Calculated properties

We ran LAK on Co$_7$Sn (Fm-3m, #225) (+2.4% uniaxial strain along [110], other dimensions held) (remark: doubtful) and found that its energy relative to the unstrained cell is 4.520 meV/atom and its uniaxial stress, positive in tension is 4.888 GPa.

We ran DFT-HSE06 on chalcopyrite ZnSiAs2 (I-42d) (+1.2% uniaxial strain along [001]) and found that its calculated smallest direct gap is 1.939 eV, its hole mass (harmonic mean over directions) is 0.250 m_e, its energy relative to the unstrained cell is 0.757 meV/atom and its uniaxial stress, positive in tension is 1.018 GPa. Experiment gives unstrained ZnSiAs2 (I-42d) a smallest direct gap of 2.12 eV (300 K, reflectance spectra).

We ran DFT-PBEsol on InAsO4 (C2221) (remark: doubtful: it relaxed to a cell whose proportions differ from the given one's by over 8%) and found that its lowest optical phonon at the zone centre (negative if imaginary) is 50.88 cm⁻¹, its mean electronic relative permittivity is 3.479 and its long-wavelength refractive index (mean over directions) is 1.865.

When LiMoPO (Pmma) is calculated with DFT-r2SCAN, the longest distance from P to its first shell of neighbours is 2.568 Å.

We ran DFT (LDA) on V$_4$AuAlC$_2$ (P-6m2, #187) and found that its density of states within about 0.2 eV of the Fermi level is 0.456 states/eV per atom.

When W (Fm-3m) is calculated with DFT-r2SCAN, the density of states within about 0.2 eV of the Fermi level is 1.248 states/eV per atom and the mean Fermi velocity is 4.764 10⁵ m/s.

When SrCoPdO$_6$ (P-31m, #162) (-2% uniaxial strain along [0001]) is calculated with optPBE-vdW (remark: doubtful: a missing or small moment may come from starting with too little spin, or none), the density of states within about 0.4 eV of the Fermi level is 0.697 states/eV per atom and the spin polarisation near the Fermi level is -19.46 %.

When PbGe$_4$SiN$_8$ (I-4, #82) (+0.8% uniaxial strain along [001]) is calculated with DFT-HSE06, the calculated smallest direct gap is 2.783 eV, the energy relative to the unstrained cell is 0.349 meV/atom and the uniaxial stress, positive in tension is 1.306 GPa.

We ran DFT-r2SCAN on V$_2$Ta$_3$Nb$_2$C$_7$ (R3m, #160) (+0.8% uniaxial strain along [0001]) and found that its volume is 11 Å³ per atom.

When LuCuP$_2$Se$_6$ (P-31c, #163) is calculated with PET-OMAD-S+D3(BJ) (machine-learned potential), the volume is 21 Å³ per atom.

When WNbPt$_2$ (Cmmm, #65) is calculated with BLYP, the lowest optical phonon at the zone centre (negative if imaginary) is 64.35 cm⁻¹.

We ran DFT-r2SCAN on K$_2$CuAuI$_6$ (I4/mmm, #139) and found that its energy of formation is -0.9 eV per atom.